When rhombohedral SrLa₂PbO₆ (#148) is calculated with DFT-r2SCAN, the static dielectric constant is 19.0. We ran DFT-PBEsol on BeZnSn2N4 (I-4) (remark: doubtful) and found that its static dielectric constant is 13.7. We ran DFT-PBEsol on monoclinic Al₂SeS (#10) and found that its static dielectric constant is 9.4. When cubic Ba₂AuP (#225) ((111) biaxial strain, ε = -0.75%) is calculated with DFT-PBEsol (remark: doubtful), the static dielectric constant is 37.9. When indium orthovanadate-V ((100) biaxial strain, ε = +1.5%) is calculated with DFT-PBEsol, the static dielectric constant is 32.4. We ran DFT-r2SCAN on Ca2SeTe (R-3m) and found that its static dielectric constant is 11.5. Experiment gives unstrained AgInTe2 (I-42d) a static permittivity of 8.1 (300 K, E perpendicular to [111]). When tetragonal silver indium ditelluride (#121) ((110) biaxial strain, ε = +0.5%) is calculated with DFT-PBEsol (remark: doubtful), the static dielectric constant is 13.8. When orthorhombic Na₂PbI₄ (#65) is calculated with DFT-r2SCAN, the static dielectric constant is 10.3. We ran DFT-PBEsol on monoclinic AlIn₃S₆ (#8) and found that its static dielectric constant is 7.8. When LiScAlBiO6 (R3) is calculated with r2SCAN+D3(BJ), the static dielectric constant is 14.0. When tetragonal Cs₂Li₄Br₅Cl (#121) is calculated with DFT-PBEsol, the static dielectric constant is 6.0. When CdBe4S2Se3 (Imm2) (-3% uniaxial strain along [010]) is calculated with DFT-PBEsol, the static dielectric constant is 9.0. When tetrarooseveltite (bismuth orthoarsenate) is calculated with DFT-r2SCAN, the static dielectric constant is 33.2. When BAl3P3Sb (Amm2) is calculated with SOGGA (remark: doubtful), the static dielectric constant is 12.0. When tetragonal Ba₄Se₃Te (#139) (ε_[110] = +1%, uniaxial) is calculated with DFT-r2SCAN, the static dielectric constant is 13.2. We ran r2SCAN+D3(BJ) on KClF6 (R-3) (+1.5% uniaxial strain along [11-20]) and found that its static dielectric constant is 10.6.